LDA predicts that an ultrathin sheet of CdI₂ has an electron affinity of 4.06 eV.
PBEsol predicts that Ca₂Na₃Cl₇ [I4/mmm] has a hole mass (harmonic mean over directions) of 2.684 m_e.